C6H11N15O6 (P-1) by r²SCAN+rVV10 -> average C Bader charge 1.20 e, average H Bader charge 0.46 e, average O Bader charge -0.49 e, average N Bader charge -0.62 e
Br₄K₃Tl (I4/mmm) by r²SCAN+rVV10 -> average K Bader charge 0.84 e, average Tl Bader charge 0.65 e, average Br Bader charge -0.79 e
GaIr₄Sc₃ (R3̄m) by r2SCAN meta-GGA -> average Sc Bader charge 1.63 e, average Ir Bader charge -1.37 e, average Ga Bader charge 0.62 e
Ag₂Cs₂Te₄V (C222) by r²SCAN+rVV10 -> average Cs Bader charge 0.78 e, average Ag Bader charge 0.09 e, average V Bader charge 1.19 e, average Te Bader charge -0.73 e
Ru₂ScSi₂ (I4/mmm) by r2SCAN meta-GGA -> average Sc Bader charge 1.70 e, average Ru Bader charge -1.26 e, average Si Bader charge 0.41 e
InNb₆Sb (Pm3̄) by r2SCAN meta-GGA -> average Nb Bader charge 0.32 e, average In Bader charge -0.78 e, average Sb Bader charge -1.15 e
VSe4I (C2/c) by r²SCAN+rVV10 -> average V Bader charge 1.38 e, average Se Bader charge -0.31 e, average I Bader charge -0.15 e
BaGa₂O₆Te (C2/c) by r2SCAN meta-GGA -> average Ba Bader charge 1.63 e, average Ga Bader charge 1.94 e, average Te Bader charge 2.43 e, average O Bader charge -1.32 e
AgF₃Zn (Cmcm) by r2SCAN meta-GGA -> average Ag Bader charge 0.79 e, average Zn Bader charge 1.52 e, average F Bader charge -0.77 e
AuHfMoZr (P4mm) by r2SCAN meta-GGA -> average Hf Bader charge 1.30 e, average Zr Bader charge 1.32 e, average Mo Bader charge -1.11 e, average Au Bader charge -1.51 e
N₂WY (Pnma) by r2SCAN meta-GGA -> average Y Bader charge 1.96 e, average W Bader charge 1.42 e, average N Bader charge -1.69 e
Ca₂Rh₃Sn₅ (Cmc2₁) by r2SCAN meta-GGA -> average Ca Bader charge 1.36 e, average Rh Bader charge -1.12 e, average Sn Bader charge 0.13 e
AlY₆Zn₅ (Cmmm) by r2SCAN meta-GGA -> average Y Bader charge 1.47 e, average Zn Bader charge -1.44 e, average Al Bader charge -1.59 e
PPt₈Y₂ (Amm2) by r2SCAN meta-GGA -> average Y Bader charge 1.94 e, average Pt Bader charge -0.52 e, average P Bader charge 0.28 e
B₅BaNaO₉ (P2₁/c) by r2SCAN meta-GGA -> average Na Bader charge 0.91 e, average Ba Bader charge 1.67 e, average B Bader charge 2.42 e, average O Bader charge -1.63 e
CaAsSe3 (P21/c) by r²SCAN+rVV10 -> average Ca Bader charge 1.54 e, average As Bader charge 0.48 e, average Se Bader charge -0.67 e
Cr₂HfMnS₆ (R3) by r2SCAN meta-GGA -> average Mn Bader charge 1.31 e, average Cr Bader charge 1.42 e, average Hf Bader charge 2.25 e, average S Bader charge -1.07 e
C12H9BBr6MoN4O2 (P-1) by r²SCAN+rVV10 -> average Mo Bader charge 1.55 e, average B Bader charge 2.07 e, average C Bader charge 0.27 e, average O Bader charge -1.23 e, average N Bader charge -0.92 e, average H Bader charge -0.10 e
CoMgSn₄ (I4/mcm) by r2SCAN meta-GGA -> average Mg Bader charge 1.56 e, average Co Bader charge -0.45 e, average Sn Bader charge -0.28 e
O₉V₄ (C2/m) by r²SCAN+U -> average V Bader charge 2.24 e, average O Bader charge -1.00 e
GeMgO₃ ilmenite by r2SCAN meta-GGA -> average Mg Bader charge 1.76 e, average Ge Bader charge 2.53 e, average O Bader charge -1.43 e
Bi₂Ga₂Zn (P4/mbm) by r2SCAN meta-GGA -> average Zn Bader charge -0.04 e, average Ga Bader charge 0.03 e, average Bi Bader charge -0.02 e
Ga₃IrLa₃Si₂ (P6̄2m) by r2SCAN meta-GGA -> average La Bader charge 1.39 e, average Ir Bader charge -1.52 e, average Ga Bader charge 0.01 e, average Si Bader charge -1.34 e
F₂NaO₂U (P2₁/c) by r²SCAN+U -> average Na Bader charge 0.91 e, average U Bader charge 2.96 e, average O Bader charge -1.17 e, average F Bader charge -0.76 e
BaCa₂Sr₈ (C2/m) by r2SCAN meta-GGA -> average Ba Bader charge 0.40 e, average Sr Bader charge 0.32 e, average Ca Bader charge -1.48 e
Sc2Cu2Sn (P4/mbm) by r2SCAN meta-GGA -> average Sc Bader charge 1.53 e, average Cu Bader charge -1.14 e, average Sn Bader charge -0.77 e
Mn₄S₃Se₂ (C2/m) by r2SCAN meta-GGA -> average Mn Bader charge 1.27 e, average Se Bader charge -0.84 e, average S Bader charge -1.14 e
CoO₆OsSr₂ (P1̄) by r²SCAN+U -> average Sr Bader charge 1.64 e, average Co Bader charge 1.48 e, average Os Bader charge 2.51 e, average O Bader charge -1.21 e
C₁₃H₁₅ClN₂O (P2₁) by r²SCAN+rVV10 -> average C Bader charge 0.20 e, average H Bader charge 0.10 e, average O Bader charge -1.22 e, average N Bader charge -1.31 e, average Cl Bader charge -0.26 e
GaNi₆Zr₂ (P3̄m1) by r2SCAN meta-GGA -> average Zr Bader charge 1.65 e, average Ni Bader charge -0.55 e, average Ga Bader charge -0.02 e
SrPbCdCl6 (P42nm) by r²SCAN+rVV10 -> average Sr Bader charge 1.64 e, average Pb Bader charge 1.36 e, average Cd Bader charge 1.25 e, average Cl Bader charge -0.71 e
Ag₃NbO₄ (Pmn2₁) by r2SCAN meta-GGA -> average Ag Bader charge 0.64 e, average Nb Bader charge 2.67 e, average O Bader charge -1.14 e